Simulation summary

dried amorphous SiO2, with strained, exposed Si and 1.4 free OH per nm², surface Si atom (bonded to 3 O, and to O of the adsorbate; 1.2 Å below the adsorbate-free surface's top heavy atom) beside reacted Hf(OMe)4 (split into C3H9HfO3 (on O and Si) and CH3O (on Si)), coverage 0.69 per nm² by r²SCAN on r²SCAN+rVV10 geometries (remark: one small patch, and a learned potential made the glass; the surface is metastable, as it has a lower form; other products may be lower) -> ground-state QTAIM charge of Si 3.21 e, Bader charge on core-ionised Si, counting the hole's positive charge 3.46 e
adsorbate-free CoSi2(111) cut to expose an intact Si-Co-Si sandwich layer, surface Si atom (bonded to 3 Co and 3 Si, and to In of the adsorbate; level with the adsorbate-free surface's top heavy atom) beside intact adsorbed InCl3, 0.91 nm⁻² coverage by r²SCAN on r²SCAN+rVV10 geometries (remark: at best metastable, as a reacted form is lower) -> ground-state QTAIM charge of Si 0.43 e, Bader charge on core-ionised Si, counting the hole's positive charge -0.47 e
bare Si(100) in the p(2×2) buckled-dimer reconstruction, Si atom (in Cl5Si2; bonded to 3 Cl and Si) of reacted Si2Cl6 (split into Cl5Si2 (on Si) and Cl (on Si)), 0.85 nm⁻² coverage by r²SCAN on r²SCAN+rVV10 geometries (remark: other products may be lower) -> ground-state QTAIM charge of Si 2.05 e, Bader charge on core-ionised Si, counting the hole's positive charge 1.34 e, extra electrons in the adsorbate's Bader volumes with the core hole relative to the ground state (overestimate of charge transfer) 0.39
4H-SiC(0001) surface with each topmost Si atom capped by one H atom, surface Si atom (bonded to 3 C, and to Si of the adsorbate; 0.1 Å above the adsorbate-free surface's top heavy atom) beside the adsorbed product of the step Si-H* + SiMe3(NMe2) → Si-SiMe3* + HNMe2, 1.02 nm⁻² coverage by r²SCAN on r²SCAN+rVV10 geometries (remark: the product may have lower forms) -> ground-state QTAIM charge of Si 1.91 e, Bader charge on core-ionised Si, counting the hole's positive charge 0.84 e
β-trisilicon tetranitride [P63/m], oxygen in an interstitial position paired with substitutional oxygen on the nitrogen site (O_{i}–O_{N}), charge state -1, at the N site with 3 Si neighbors at 1.73 Å by r2SCAN -> Bader partial charge q on one silicon atom lying 3.8 Å from the defect center 3.10 e, q_Bader(N) averaged over 3 atoms 4.6 Å from the defect center -2.30 e, q_Bader(N) averaged over 2 atoms 4.7 Å from the defect center -2.32 e, Bader partial charge q on one nitrogen atom lying 5.0 Å from the defect center -2.32 e, Bader partial charge q on one nitrogen atom lying 5.5 Å from the defect center -2.26 e
bare (111)-oriented copper surface, Si atom (in ClH2Si; bonded to 2 H and Cl, and to 3 Cu of the surface) of reacted SiH3Cl (split into ClH2Si (on Cu) and H (on Cu)), 1.14 nm⁻² coverage by r²SCAN on r²SCAN+rVV10 geometries (remark: other products may be lower) -> ground-state QTAIM charge of Si 1.83 e, Bader charge on core-ionised Si, counting the hole's positive charge 0.91 e, extra electrons in the adsorbate's Bader volumes with the core hole relative to the ground state (overestimate of charge transfer) 1.03
pristine RuAl (110) facet, Si atom (bonded to C and 3 Cl) of intact adsorbed SiMeCl3, 1.00 nm⁻² coverage by r²SCAN on r²SCAN+rVV10 geometries (remark: at best metastable, as a reacted form is lower) -> ground-state QTAIM charge of Si 2.82 e, Bader charge on core-ionised Si, counting the hole's positive charge 1.87 e, extra electrons in the adsorbate's Bader volumes with the core hole relative to the ground state (overestimate of charge transfer) 0.73
pristine (0001) facet of α-phase Al2O3, Si atom (in Cl5Si2; bonded to 3 Cl and Si) of reacted Si2Cl6 (split into Cl5Si2 (on Al and O) and Cl (on Al)), 0.73 nm⁻² coverage by r²SCAN on r²SCAN+rVV10 geometries (remark: other products may be lower) -> ground-state QTAIM charge of Si 1.92 e, Bader charge on core-ionised Si, counting the hole's positive charge 1.29 e, extra electrons in the adsorbate's Bader volumes with the core hole relative to the ground state (overestimate of charge transfer) 0.18